Calculations on LiHgPb2 in R-3m with r²SCAN yield a density of 9.57 g/cm³, an energy above competing phases of 107 meV/atom, a cohesive energy of 2.00 eV/atom and a states at Fermi level of 0.36 per eV per atom.

With r2SCAN+rVV10, we obtain for Bi3NbO5 in P-1 a density of 8.42 g/cm³, an energy above competing phases of 45 meV/atom, a cohesive energy of 4.96 eV/atom and a states at Fermi level of 0.08 per eV per atom.

Calculations on Mg5SiSb2 in I-4m2 with r²SCAN yield a density of 3.11 g/cm³ and a cohesive energy of 2.67 eV/atom.

Calculations on Co2IrB in Cmcm with r²SCAN yield a density of 12.97 g/cm³, an energy above competing phases of 26 meV/atom, a cohesive energy of 5.82 eV/atom and a states at Fermi level of 0.63 per eV per atom.

Calculations on BeGe2P2 in P222 with r2SCAN+rVV10 yield a density of 3.91 g/cm³, an energy above competing phases of 29 meV/atom and a cohesive energy of 4.06 eV/atom.

With r²SCAN, we obtain for TiV2O4 in Fd-3m a density of 4.67 g/cm³, an energy above competing phases of 13 meV/atom and a cohesive energy of 6.40 eV/atom.

Calculations on Ag3F8 in P21/c with r²SCAN yield a density of 5.27 g/cm³, an energy above competing phases of 33 meV/atom and a cohesive energy of 2.59 eV/atom.

With r2SCAN+rVV10, we obtain for ZrWTe4 in C2/m a density of 7.53 g/cm³, an energy above competing phases of 98 meV/atom, a cohesive energy of 4.55 eV/atom and a states at Fermi level of 0.28 per eV per atom.